## HgCdSnGeAs4 (I-4, no. 82)
r²SCAN+rVV10 results
bulk modulus: 60 GPa

## Na2Sr(O2)2 (C2/m, no. 12)
r2SCAN meta-GGA results
hole self-trapping energy: 1.10 eV
depth of the self-trapped hole's level: 2.63 eV

## NaHoSn2Se4 (Pbam)
r2SCAN meta-GGA results
bulk modulus: 30 GPa

## La3Si6N11 (P4bm)
r²SCAN+U ΔSCF, scaled to measurement results
estimated energy of Ce³⁺'s lowest 4f-5d absorption: 2.75 eV

## ordered Cd0.25Zn0.75S (R3m, no. 160)
r²SCAN+rVV10 results
magnetic moment: 0.00 μB per atom

## Y3Ga3V2O12 (Ia-3d, no. 230)
r2SCAN meta-GGA results
shear modulus: 81 GPa
Young's modulus: 211 GPa

## Ca9W2O9 (P4/nmm), (113) surface
r2SCAN meta-GGA results
work function: 1.52 eV

## 2H-VS2
r²SCAN+rVV10 results
density: 3.62 g/cm³
energy above competing phases: 13 meV/atom
cohesive energy: 4.75 eV/atom

## Pd4Au3Bi (1 1 4) (I4/mmm, no. 139)
r²SCAN+rVV10 results
surface energy: 1.43 J/m²

## Cs3YIr2Te6 (C2/m, no. 12)
r2SCAN meta-GGA results
volume: 33.9 Å³ per atom

## Mg3AgB4 (P-6m2)
r2SCAN meta-GGA results
formation energy: -0.16 eV per atom

## CsC8 (P6222), (0001) surface
the study of adsorption in HSE06+D4 (starting from r²SCAN's structures) results
remark: on one of two sides that nearly tie
adsorption energy of O by HSE06+D4: 1.34 eV

## LaIrIn (11-21) (P-62m, no. 189)
r2SCAN meta-GGA results
adsorption energy of whole CH4 in r2SCAN: -0.16 eV

## BaH2 (Fm-3m)
HSEsol results
calculated band gap: 2.03 eV

## ZrTiSi (I4/mmm, no. 139)
r2SCAN meta-GGA results
magnetic moment: 0.00 μB per atom

## Mg3Ni5Pt (R-3m), (11-23) surface
r2SCAN meta-GGA results
surface energy: 1.86 J/m²

## TlRe2O8 (P-1, no. 2)
r²SCAN+rVV10 results
shear modulus: 11 GPa
Young's modulus: 26 GPa

## YTa3N6 (P21/m)
HSE06 hybrid DFT results
calculated band gap: 0.97 eV

## Mn(SO4)(SeO3) (P-3, no. 147)
r²SCAN+rVV10 results
largest atomic moment: 2.46 μB
magnetisation: 0.00 T
lead of parallel spins over the best other order: -7 meV per magnetic atom

## Li2BiSbO6 (Pnn2)
r2SCAN meta-GGA results
formation energy: -1.59 eV per atom

## Hf2O2SeS (P2_1, no. 4)
HSE06 hybrid DFT results
calculated band gap: 3.64 eV

## Ti5OsSi12O36 (C2)
r²SCANh results
remark: the magnetic order is undecided
magnetic moment: 0.04 μB per atom

## Sc5O7 (C2/m, no. 12)
r²SCAN+rVV10 results
bulk modulus: 198 GPa

## Mg3WO6 (I4/mmm, no. 139)
HSE06 hybrid DFT results
calculated least direct gap: 1.51 eV
calculated band gap with spin-orbit coupling: 1.42 eV